Computed values

compound  space group  system  method  theoretical E_gap [eV]  expt.
3C-SiC  F-43m  +1.2% uniaxial strain along [001]  LDA  1.22  unstrained SiC (3C, F-43m): band gap 2.36 eV (298 K)
ordered Hf₀.₂₅Zr₀.₇₅O₂  Pmm2, No. 25  under +6.75% shear between [100] and [010]  PBE  3.84  -
InGaP2  P3m1  +2.4% biaxial strain in the (0001) plane, other dimensions held  HSE06@PBE  1.11  unstrained Ga0.5In0.5P (alloy, F-43m): band gap 1.9 eV (298 K, direct, random alloy (disordered Ga/In))
HgZn3S4  P-4m2  +1.2% biaxial strain in the (001) plane  r2SCAN  1.57  -